Computed values

* Ti8MgCd3 (C2/m): PBEsol incompressibility 96 GPa